| compound | symmetry | system | method | average volume per atom [Å3/atom] |
|---|---|---|---|---|
| CaGeH₆ | R-3 | - | PBEsol | 9.5 |
| Ni₇Co₂Fe₃ | C2 | +2% biaxial strain in the (001) plane | PET-OMat-S (machine-learned potential) | 11.3 |